Simulation summary

With B3LYP-D4/C-PCM, we obtain for the 3rd TS of Al-As scission in AlAs wet etching (etchant H3PO4, water solvent, cluster model AlCl2(H2O)-AsH2) (3 further explicit waters, etchant at 1 mol/L, a path on which the metal first binds the new group; at this point: Al-As breaks) an Al–As distance to the leaving group of 3.569 Å and an imaginary frequency magnitude of 32 1/cm.